DFT results

We ran r2SCAN+U on U2O2Cl5 in Cmmm, no. 65 and found that its sizes of spin moments (with spin-orbit coupling, U) is 1.19 μB.